{"formula": "diamond (C)", "case": "lanthanum substitutional (La_C), defects of charge +1 at 1 × 10²⁰ cm⁻³, no scattering by free electrons or holes", "xc": "r²SCAN + T-matrix and Boltzmann transport", "remark": "this method missed its lab check on dopants that give free carriers", "decrease in the lattice contribution to the thermal conductivity at 300 K [%]": 84, "300 K thermal resistivity rise due to defects [m K/kW]": 2.3}
{"formula": "amorphous In-Ga-Zn-O (In:Ga:Zn = 2:1:1)", "case": "O atom (bonded to 2 In, 1 Ga and 1 Zn at 1.91 to 2.19 Å), melt-quench model no. 5, without defects", "xc": "HSE06 on r²SCAN geometries", "remark": "such values missed their lab check; a learned potential made the glass", "nuclear quadrupole coupling constant C_Q of ¹⁷O [MHz]": 2.06}
{"formula": "Ga0.75Sc0.25N:Al (25 cat%), layered hexagonal structure with the layers fixed flat", "case": "σ = 0, single SQS configuration, Ga24Sc12Al12N48", "xc": "r²SCAN+rVV10", "V/N_cation [Å^3]": 22.41, "c/a axial ratio": 1.306}
{"formula": "dissociation of adsorbed cyclo[C(C(C)(CH3))CHCHC(C)CHCH] into cyclo[C(C(C)(CH3))CHCC(C)CHCH]* and H* on Ru(10-11)", "xc": "r²SCAN+rVV10//rev-vdW-DF2", "remark": "the same calculation in rev-vdW-DF2 missed its lab check", "energy barrier for the surface reaction from the adsorbed initial state [eV]": 0.70}
{"formula": "monoclinic HfO2", "sg": "P21/c", "case": "substitutional ruthenium impurity at the hafnium site (Ru_Hf), charge -1, spin 1/2, about C1 symmetry, nucleus: O with 1 Ru at 1.99 Å and 2 Hf at 2.01 to 2.11 Å, 1.99 Å from the atom with the most spin", "xc": "PBEsol on HSE06 geometries", "¹⁷O Fermi contact term [MHz]": -0.54, "¹⁷O dipolar hyperfine coupling T (A∥ = a_iso + 2T) [MHz]": -6.73, "oxygen-17 quadrupole coupling constant (QCC) [MHz]": -3.42, "net unpaired spin inside the atomic Voronoi polyhedron [electrons]": 0.043}
{"formula": "a free-standing (001) film of 6 cation layers cut from monoclinic (P21/c) Hf0.5Zr0.5O2", "case": "Hf and Zr in alternate planes, with 1 H2O taken up on each face per 27 Å² cell", "xc": "r²SCAN+rVV10", "remark": "not checked against measurements; sensitive to the arrangement of H", "abs. face-to-face vacuum-level offset [eV]": 0.10, "change in ionization potential relative to the bare film (from the bulk VBM, averaged over both surfaces) [eV]": -0.60}
{"formula": "gas-phase reaction Nb(NtBu)(NH2)3 → Nb(NtBu)(NH2)2 + NH2", "xc": "a collision-limit estimate on ωB97M-V//PBE0-D3(BJ)", "remark": "not checked against measurements", "log10 of the upper-bound first-order rate constant (s⁻¹) in the high-pressure limit at 200 °C": -24.3, "log10 of the upper-bound first-order rate constant (s⁻¹) in the high-pressure limit at 300 °C": -16.9, "log10 of the upper-bound first-order rate constant (s⁻¹) in the high-pressure limit at 400 °C": -11.6}
{"formula": "thermal ALD of RuSi on Ru/Si-terminated CsCl-type RuSi(110) from Ru(tmm)(CO)3, then SiH3CH3", "case": "doses: 10 Pa for 2 s then 100 Pa for 10 s, with 5 s purges, tmm: trimethylenemethane", "xc": "a mean-field microkinetic model on optB88-vdW//rev-vdW-DF2 (worse than guessing on published processes)", "remark": "this model missed its lab check; the model has no sink for the precursor's carbon, so any that stays limits growth; no growth of RuSi, with solid SiC favoured; that may be false, as this functional puts deposition too far uphill", "net Ru GPC at 200 °C [atoms/nm²]": 0.00, "net Si GPC at 200 °C [atoms/nm²]": 0.00}